Calculated properties

Calculations on MoCl₅ adsorbed on hydroxylated m-ZrO₂(1̄11), 4.5 bridging OH nm⁻² (coverage 0.75 × 10¹⁴ cm⁻², molecular state) with r2SCAN+rVV10 (remark: a bond of the surface opens) yield a min. d(Cl–Zr), adsorbate Cl to surface Zr of 2.78 Å, a min. d(Mo–O), adsorbate Mo to surface O of 1.75 Å, a shortest H-bond distance r(H···Cl), surface O-H donor of 2.13 Å and a largest adsorption-induced change in Mo-Cl bond length of 0.265 Å.